Simulation summary

amorphous SiO$_2$ with 4.1 OH/nm², reaction O-H* + Ru(EtCp)(dmpd) → O-Ru(EtCp)* + Hdmpd (Ru(EtCp)(dmpd) = (2,4-dimethylpentadienyl)(ethylcyclopentadienyl)ruthenium) at a full inhibitor layer of (dimethylamino)trimethylsilane (bound by SiMe3(NMe2) + H* → SiC3H9* + C2H7N; 2.8 per nm²), less one molecule per cell,, A = 1.45 nm² per cell / ωB97M-V//r2SCAN+rVV10 (remark: not checked against measurements; one patch of a glass that a learned potential made; the slab has a lower form; the top may be a constrained point on the way into the layer) / TS energy relative to separated reactants 0.88 eV / inhibitor-induced shift in transition-state energy (inhibited minus uninhibited surface, each at its best site) 1.33 eV